DFT results

With DFT (r2SCAN), we obtain for a neutral tin vacancy (VSn) in Mg4Au2Sn intermetallic (space group R-3m) (28-atom cell) a DOS near EF (about ±0.4 eV) of 0.337 states/eV per atom.
With HSE06+D3, we obtain for a sheet of hafnium sulfide HfS2 (space group R-3m) (3 layers) a CBM depth below vacuum of 5.0 eV.
Calculations on Al substituting for Fe in Nb6FeSn (space group Pm-3) (1 in 4) with PET-OMat-S (machine-learned potential) yield a substitution energy of -1.2 eV.
Calculations on the vanadium tungsten boride V2WB6 (space group P6/mmm) with DFT (LDA) yield a DOS near EF (about ±0.4 eV) of 0.458 states/eV per atom.